Computed values

crystalline Si$_{3}$Ge (P-4m2) with 2.5×10²⁰ cm⁻³ of As impurities at 0.694% Si-site occupancy, ordered alloy, periodic array of neutral dopants, site beside 2 Si and 2 Ge, at the undoped r2SCAN lattice, site symmetry mm2, no spin-orbit coupling
functional: r2SCAN
remark: not checked against measurements; another form is close in energy, and other methods may prefer it; the sampled k-points may miss some valleys
Fermi level relative to the conduction band minimum: 0.251 eV

Ge (Fd-3m) with As on 1.56% of the Ge sites (6.8×10²⁰ cm⁻³), periodic array of neutral dopants, at the undoped r2SCAN lattice, no spin-orbit coupling, conduction band edge taken at L
functional: LAK on r²SCAN geometries
remark: not checked against measurements
Fermi level relative to the conduction band minimum in the rigid-band model of the undoped host with the same number of electrons: 0.374 eV
DOS at the Fermi level in the rigid-band approximation (undoped host, same electron density): 4.8e+21 per eV per cm³

S-substituted GaAs (F-43m, 1.56% S occupancy on the As site, 3.4×10²⁰ cm⁻³), non-SOC calculation, ordered array of neutral impurities, host at its undoped r2SCAN lattice constants
functional: LAK on r²SCAN geometries
remark: not checked against measurements; the sampled k-points may miss some valleys
E$_{F}$ relative to the CB edge (undoped host, equal number of excess electrons, jellium countercharge): 0.479 eV

tetragonal SnO$_{2}$ (P42/mnm) doped with 8.6×10²⁰ cm⁻³ Cl (1.56% of the O sites), periodic neutral dopants on C$_{2v}$ sites, pristine r2SCAN cell, no SOC
functional: HSE06 on r²SCAN geometries
remark: not checked against measurements; another form is close in energy, and other methods may prefer it
Fermi level relative to the conduction band minimum: 1.145 eV